Calculated properties

| Crystal | System | Functional | Remark | net growth per cycle (GPC) of Pt at 200 °C [atoms/nm²] | net growth per cycle (GPC) of Si at 200 °C [atoms/nm²] | net growth per cycle (GPC) of Pt at 300 °C [atoms/nm²] | net growth per cycle (GPC) of Si at 300 °C [atoms/nm²] | net growth per cycle (GPC) of Pt at 400 °C [atoms/nm²] | net growth per cycle (GPC) of Si at 400 °C [atoms/nm²] |
|---|---|---|---|---|---|---|---|---|---|
| thermally activated ALD of PtSi using Pt(CH2CHCH2)2/SiH3CH3 cycles on PtSi(011) terminated by silicon (cell edges b < a < c) | doses: 10 Pa for 2 s then 100 Pa for 10 s, with 5 s purges | a mean-field microkinetic model on RPBE//rev-vdW-DF2 (worse than guessing on published processes) | this model missed its lab check; growth from the precursor alone may be false; the model has no sink for the precursor's carbon, so any that stays limits growth; saturation is unsure, as dense layers rebuild the surface; no growth of PtSi, with solid C favoured; that may be false, as this functional puts deposition too far uphill; not yet steady | 0.00 | 0.00 | 0.034 | 0.042 | 0.039 | 0.038 |